DFT results

Task: estimate the DFT (r2SCAN) result for Ba₂SrAu [No. 123].
Answer: density of states within about 0.4 eV of the Fermi level 0.992 states/eV per atom

Q: What does DFT (PBEsol) give for Sc₂BiSbS₄ [No. 5]?
A: The density of states within about 0.4 eV of the Fermi level is 0.163 states/eV per atom and the highest zone-centre vibration of the computed cell is 361.3 cm⁻¹.

Q: What does HISS give for Hf2Ni2Sn [P42/mnm]?
A: The calculated band gap is 0.00 eV.

Q: What does MACE-MPA-0 (machine-learned potential) give for Ag₄CoIr₃Te₈ [No. 166]?
A: The volume is 27.2 Å³ per atom.